r2SCAN with spin–orbit coupling + Boltzmann transport with a constant mean free path predicts that Na2PdH2 (I4/mmm) (r2SCAN structure) (remark: the same calculation in r2SCAN missed its lab check; so anisotropic that a polycrystal's value can lie far from the mean) has an ordinary Hall effect (OHE) coefficient in a weak a-axis magnetic field at 295 K (negative for electrons) of -116 ×10⁻¹⁰ m³/C, a low-field ordinary Hall coefficient RH at 295 K for B ∥ c of -18.1 ×10⁻¹⁰ m³/C and a low-field ordinary Hall constant at 295 K, averaged over field directions (positive if hole-like) of -83.1 ×10⁻¹⁰ m³/C.
ωB97M-V//ωB97X-D3(BJ) gives the gas-phase dissociation CH2FCF3⁻ (much stretched) → CF3 + CH2F⁻ (parent molecule: 1,1,1,2-tetrafluoroethane) (remark: not checked against measurements; the ion is at best metastable) a dissociation energy at 0 K of 3.40 eV.
RPBE on rescaled PBEsol geometries predicts that an unsupported (110) film with a thickness of 0.49 nm, made of Co (cobalt) (Fm-3m) (4 atomic layers thick, [001] transport direction, T = 300 K) (remark: not checked against measurements) has a Sharvin conductance per width GSh/W at a Fermi-level offset of -0.2 eV of 8.00 G₀/nm, a Sharvin conductance per width GSh/W at a Fermi-level offset of -0.1 eV of 9.06 G₀/nm, a Sharvin conductance per width GSh/W at a Fermi-level offset of +0.1 eV of 8.14 G₀/nm and a Sharvin conductance per width GSh/W at a Fermi-level offset of +0.2 eV of 9.14 G₀/nm.
r2SCAN-D4//ωB97X-D3(BJ) predicts that the EI fragmentation TiCl4(CO) + e⁻ → [CO]⁺ + TiCl4 + 2e⁻ (gas phase) (remark: not checked against measurements) has a thermochemical threshold at 0 K of 13.86 eV.
HSE06 on r2SCAN geometries predicts that a Ga atom (bonded to 4 O; 2.79 Å from the defect) at interstitial H (charge +1; as a hydroxyl; nearest metals Ga at 2.3 Å, Ga at 2.4 Å, Zn at 2.4 Å, Ga at 2.7 Å and Ga at 2.8 Å) in amorphous Ga-Zn oxide (Ga:Zn = 5:1) (remark: such values missed their lab check; a learned potential made the glass; the sign means little, as η is near 1) has a C_Q(⁷¹Ga) of -20.6 MHz.
rev-vdW-DF2 predicts that C2 dissociation (C2* → 2 C*) over W(110) (remark: not checked against measurements) has a ΔEr (each adsorbed species calculated separately) of 0.17 eV.
r2SCAN-D4//ωB97X-D3(BJ) gives dissociative electron ionisation of isolated CoOI2 to CoOI⁺ + I + 2e⁻ (cation rearranged) (remark: not checked against measurements; includes a large, rough spin-orbit shift; a ground state's spin is unsure; an electronic state is unsure) a thermochemical threshold at 0 K of 10.71 eV.
DFT-r2SCAN predicts that B dopant on the C lattice site at the Shockley partial with 90° between its line and Burgers vector in C (carbon) (Fd-3m) (Burgers vector 1/6⟨112⟩, line along ⟨110⟩, glide plane (111), core structure: glide set, with the double-period reconstruction, one defect per 10.1 Å of line) has a shortest interatomic distance from B in the bulk crystal (charge state -1) of 1.58 Å and a Löwdin partial charge of B in the bulk for the -1 charge state of -0.03 e.
optB88-vdW//r2SCAN+rVV10 gives the reaction Ru(C6H6)(chd·H)* + H2 → RuH(C6H6)(chd·H)* + H* (with that H on an atom that held the fragment, and then RuC12H16 leaves to the gas) on amorphous SiO2 with 4.1 OH per nm², carrying the product of O-H* + Ru(C6H6)(chd) → O-Ru(C6H6)(chd·H)* (A = 1.45 nm² per cell) (remark: not checked against measurements; a lower path may exist; one patch of a glass that a learned potential made; the precursor's own reaction is doubtful; the reference surface relaxed to a lower form; the slab has a lower form) an activation barrier from the adsorbed state of 0.86 eV and an apparent activation energy relative to the separated reactants of 0.75 eV.
DFT-PBEsol gives layered hexagonal (held flat) GaN with La on 8.33% of the cation sites (clamped to the wurtzite phase's (0001) plane at -3% biaxial strain, one quasi-random Ga44La4N48 cell) (remark: not checked against measurements) a total energy relative to the wurtzite-structure film of 527.1 meV per formula unit.
DFT-HSE06 predicts that C on Si's site in β-Si3N4 (P63/m) (in its lowest form at each charge) (remark: not checked against measurements) has a ΔEf (q = -2, EF = E_VBM) at a hydrostatic volume change ΔV/V0 = -1.5% of -52 meV, a ΔEf (q = -2, EF = E_VBM) at a hydrostatic volume change ΔV/V0 = +1.5% of 39 meV, a change in defect formation energy at -2% biaxial strain in the (001) plane for charge state -2, with the Fermi level at the VBM of -289 meV, a change in defect formation energy at +2% biaxial strain in the (001) plane for charge state -2, with the Fermi level at the VBM of 167 meV, a ΔE_form (-1% strain, uniaxial stress ∥ [100], q = -2, EF at VBM, most stable orientation) of -80 meV and a ΔE_form (+1% strain, uniaxial stress ∥ [100], q = -2, EF at VBM, most stable orientation) of -2 meV.
ωB97M-V//ωB97X-D3(BJ) predicts that H⁺ fragment ion production via e⁻ + GaH3(C2H4) → GaH2(C2H4) + H⁺ + 2e⁻ in the gas phase (remark: not checked against measurements) has a thermochemical threshold at 0 K of 16.44 eV.
HSE06 on r2SCAN geometries gives an O atom (bonded to 2 In and 1 Zn; 3.10 Å from the defect) at an O vacancy holding two H (charge 0; as two H on metals; the missing O was bonded to 3 In and 1 Ga; nearest metals Ga at 1.9 Å, In at 2.3 Å, In at 2.4 Å, In at 2.8 Å and In at 3.6 Å) in a-InGaZnO4 at a low density of 5.53 g/cm³ (remark: such values missed their lab check; a learned potential made the glass; includes a lasting rearrangement of the glass) a ¹⁷O quadrupole coupling C_Q (eQV_zz/h) of 4.38 MHz.
r2SCAN-D4/SMD//B3LYP-D4 with no outer waters gives the aqueous conversion of [WO2(C2H3O2)2(OH)2]²⁻ (distorted octahedral, singlet, ligand bound by 2 carboxyl O) to [WO3(C2H3O2)2]²⁻ (octahedral, singlet, ligand bound by 3 carboxyl O) (balanced by liquid water; ligand, in any protonation state: acetate) (remark: not checked against measurements) a standard Gibbs free energy change at 25 °C of 3.4 kJ mol⁻¹.
ωB97X-D3(BJ) gives gaseous GeMeBr2⁺ (singlet, cation of: dibromo(methyl)germanium) a ZPE correction of 1.058 eV, a lowest harmonic frequency of 27 cm-1 and a highest harmonic frequency ω_max of 3200 cm-1.
r2SCAN-D4//ωB97X-D3(BJ) predicts that the EI fragmentation PH2(SH) + e⁻ → [SH]⁺ + PH2 + 2e⁻ (gas phase) (remark: not checked against measurements) has a thermochemical threshold at 0 K of 13.07 eV.
DFT-HSE06 predicts that oxygen at an interstitial site neighboring the vacancy in Si (silicon) (total magnetization (μB): 0 for q = 0, 1 for q = -1) has a mass-weighted structural difference ΔQ = (Σ mi ΔR_i²)^½ between charge states 0 and -1 of 2.46 amu^½ Å and a maximum ionic displacement between the 0 and -1 charge states of 0.21 Å.
r2SCAN ΔSCF on r2SCAN+rVV10 geometries predicts that a surface Ti atom (bonded to 5 N, and to O of the adsorbate; 0.1 Å below the adsorbate-free surface's top heavy atom; one of 4 alike) beside intact adsorbed Mo(CO)6 on bare, unpassivated (100) TiN (θ = 0.86 nm⁻²) (remark: its lab check passed, but had no case like this) has a Ti 2p3/2 BE shift from the substrate signal of 0.21 eV, an initial-state term of ΔEB(Ti 2p3/2) relative to the substrate line of 0.30 eV and a final-state contribution to the Ti 2p3/2 core-level shift relative to the substrate peak of -0.09 eV.
LAK predicts that interstitial O in a stack of monoclinic HfO2(010) between W(110) electrodes with 5.6 more O per nm² (in monoclinic HfO2, 9.7 Å from the outermost electrode plane at interface 1, 9.4×10¹³ cm⁻²) (remark: one site in one model) has a defect charge state in electronic equilibrium with the electrode of -2 e, a number of electrons transferred from the defect to the electrode (Bader) of -0.88 and a charge state of the O atom by Bader charge partitioning of -1.34 e.
DFT-r2SCAN gives hydrogen at an interstitial site neighboring silicon at the hafnium position in HfO2 (hafnia) (Pca2_1) (charge -1, C1 symmetry, local vibrational mode: the 2nd highest of 6, a bend or wag of H across its bond to Si) a wave number within the harmonic approximation of 974 cm-1.
HISS predicts that an O vacancy near the interface of HfO2/SiO2 on Si0.75Ge0.25(001) strained to Si (2.2 Å into the amorphous SiO2 from interface 1, the upper (001) face of Si0.75Ge0.25 against SiO2, at a site bonded to 2 Si, Fermi level at the VBM of Si0.75Ge0.25, against O2 molecules) (remark: one site in one model; not checked against measurements) has a ΔEf, charge state 0 of 5.91 eV.
LC-ωPBE-D3(BJ)/SMD//B3LYP-D4 with no outer waters predicts that the reaction [Ca(H2O)9]²⁺ + H2PO4⁻ ⇌ [Ca(H2PO4)(H2O)7]⁺ + 2 H2O in aqueous solution (ligand, in any protonation state: phosphate) (remark: the same calculation in ωB97M-V/SMD missed its lab check; the method's mean absolute error on like measurements is 8.8 log units) has a lg K for complex formation at 25 °C of 6.8.
r2SCAN+rVV10 gives 6-atom Au cluster on a free-standing MoS2 monolayer with 1/16 of the top-layer S atoms removed (no chemical reaction with the support) (remark: this method missed its lab check; only one of the forms has an atom in the vacancy; the flat form isn't level) an energy of the heaped or upright form less the flat-lying form of -1.32 eV.
r2SCAN-D4//ωB97X-D3(BJ) predicts that gaseous Ni(O2CH) (name: (formato)nickel) (remark: not checked against measurements) has a vertical ionization potential of 8.26 eV and an adiabatic ionisation potential (AIP) of 8.12 eV.
r2SCAN + a Boltzmann size-effect model predicts that PdIn (Pm-3m) (averaged over orientations, single crystal with fully diffuse surfaces) (remark: not checked against measurements; its bulk resistivity comes from a calculation that missed its lab check) has a 295 K resistivity of a square nanowire, 5 nm × 5 nm cross-section of 28.1 uOhm cm, a 295 K resistivity of a square nanowire, 10 nm × 10 nm cross-section of 19.1 uOhm cm, a 295 K resistivity of a square nanowire, 20 nm × 20 nm cross-section of 14.5 uOhm cm and a 295 K resistivity of a square nanowire, 50 nm × 50 nm cross-section of 11.8 uOhm cm.
r2SCAN-D4//ωB97X-D3(BJ) predicts that RuO⁻ formation by electron attachment to gas-phase RuOI with loss of a neutral iodine atom (remark: not checked against measurements; a ground state's spin is unsure) has a thermochemical threshold at 0 K of 1.36 eV.
DFT-PBEsol gives a 3-atom Ir cluster on Cu(111) (unreacted with the surface) (remark: the same calculation in r2SCAN+rVV10 missed its lab check) an energy of the heaped or upright form less the flat-lying form of 1.70 eV.
ωB97M-V//ωB97X-D3(BJ) gives gas-phase fragmentation of the SiCl2(NCO)⁻ anion to SiCl2⁻ and neutral NCO (remark: not checked against measurements) a dissociation energy at 0 K of 4.91 eV.
r2SCAN-D4//ωB97X-D3(BJ) gives gaseous TeHEt (name: ethylhydridotellurium) (remark: not checked against measurements) a vertical ionization potential of 8.16 eV, an adiabatic ionisation potential (AIP) of 8.13 eV, an EA_ad (anion is a loosely bound fragment complex) of 0.19 eV and a vertical detachment energy (VDE) of the anion as a loosely bound fragment complex of 2.10 eV.
ωB97M-V without VV10//ωB97X-D3(BJ) predicts that gaseous ReO2(NMe2) (name: (dimethylamido)dioxorhenium) has a permanent electric dipole moment of 6.15 D.
CCSD(T)//PBE0-D3(BJ) predicts that the gas-phase reaction MgCp2 + NH3 → MgCp(NH2) + CpH (remark: not checked against measurements) has a ΔrH(298 K) of 94.3 kJ mol⁻¹.
LAK on r2SCAN geometries gives a Zn atom (neighbours O at 2.00, 2.02, 2.12 and 2.39 Å; H at 1.62 Å; nearest metal Zn at 2.81 Å; 1.62 Å from the defect) at an O vacancy holding two H (charge 0; as two H on metals; the missing O was bonded to 1 In and 3 Zn; nearest metals Zn at 2.1 Å, Zn at 2.1 Å, Zn at 2.3 Å, In at 2.3 Å and Zn at 3.2 Å) in amorphous In-Zn-O with In:Zn = 1:3 (remark: such values missed their lab check; a learned potential made the glass) a zinc-67 quadrupolar coupling C_Q of -17.2 MHz and an EFG asymmetry parameter η of 0.53.